Computed values

According to HSE06 at r²SCAN's lattice, a Be_Ga-Be_Ga pair in wurtzite GaN (charge -1, Cs symmetry, local vibrational mode: the 3rd highest of 9, mainly a stretch of N-Be, in a phonon gap) (remark: its lab check passed, but had no case like this) has a harm. freq. of 524 cm^-1.
At the optB88-vdW on rev-vdW-DF2 geometries level, an ordered monolayer of the thiol C6H5F9S (R-SH → RS* + ½ H2, R = 1H,1H,2H,2H-perfluorohexyl) on Pt(111) (clean surface) (grafting density 3.75 molecules/nm², 1 per simulation cell) (remark: not checked against measurements) shows a reaction energy per molecule relative to the uncoated surface and gas-phase molecules (negative = favorable) of -2.21 eV.
According to PBEsol, the band of the O-H stretch of weakly hydrogen-bonded OH bonded to two Zn (one mode per cell) at the reacting site before the step O-SiH3* + H2O → O-SiH2(OH)* + H2 (earlier: SiH3(NiPr2) binds at O-H and loses NiPr2 as HNiPr2) on amorphous InGaZnO4 with 6.9 OH per nm² (1.2 nm² cell) (remark: not checked against measurements; one small patch, and a learned potential made the glass; rough, from few k-points) has an integrated IR absorption intensity per cell, summed over both in-plane polarisations of 380 km/mol.
At the r²SCAN with HSE06 band edges level, Pd_In in InAlP2 (indium aluminum phosphide) in P-4m2 (best-case growth conditions for incorporation, μ_Pd = -0.79 eV and μ_In = -0.4 eV with the elemental standard states as zero) (remark: an unsure finite-size correction; not checked against measurements) shows a formation energy E_f of the defect with charge -3 for a Fermi level at the top of the valence band of 7.23 eV.